{"formula": "anti-NiAs-type rhodium monoboride", "xc": "vdW-DF3-opt1", "remark": "without LO-TO splitting", "maximum zone-center phonon frequency (no LO-TO splitting) [cm-1]": 556}